Calculated properties

Formula & Symmetry & Case & Method & Result \\
\hline
K$_{3}$SbS$_{4}$ & I$\bar{4}$3m & - & r²SCAN & direction-averaged hole mass m$_{h}$ (harmonic mean) 1.570 m0 \\
ordered GeS$_{0.125}$Se$_{0.875}$ & Pm & (001) in-plane biaxial strain of -1.5% & rev-vdW-DF2 & direction-averaged hole mass m$_{h}$ (harmonic mean) 0.395 m0; strain energy 3.592 meV per atom; mean in-plane stress (negative in compression) -1.631 GPa \\